Calculated properties

compound & symmetry & case & method & remark & lowest optical phonon frequency at Γ (imaginary shown as negative) [1/cm] \\
\hline
gallium(III) antimonide & I-4m2, No. 119 & ε_[110] = -2.25%, uniaxial & PBEsol & - & 56.00 \\
3R-moly disulfide & R3m, No. 160 & (0001)-plane biaxial strain: +2.25% & PBE+D3(BJ) & - & 279.9 \\
BaSrNb2O6 & R-3m & on the lattice of BaSrTi2O6 & MACE-MPA-0 (machine-learned potential) & - & -107.4 \\
AgLiSe & P4/mmm & - & PBE & - & -61.31 \\
Al3AsSb2 & P3m1, No. 156 & +3% equibiaxial strain in (11-20), other strain components zero & LDA & - & 51.35 \\
Nb4VC2N3 & Cm, No. 8 & - & PET-OMat-S (machine-learned potential) & - & 98.46 \\
Sn2InAl3O8 & Cm & - & SevenNet-0 (machine-learned potential) & - & 37.58 \\
GeBiInTe4 & I-4m2, No. 119 & - & PET-OMAD-S (machine-learned potential) & - & -84.56 \\
BiScSTe2 & R3m, No. 160 & - & MACE-MPA-0+D3(BJ) (machine-learned potential) & - & 41.76 \\
hcp Ag & P63/mmc & - & PBE & doubtful & 65.91 \\
wurtzite ZnO & P63mc & +2.4% uniaxial strain along [0001] & PBEsol & - & 88.53 \\
VNiGeSi & Pmn21 & - & PET-OMat-S (machine-learned potential) & - & 93.52 \\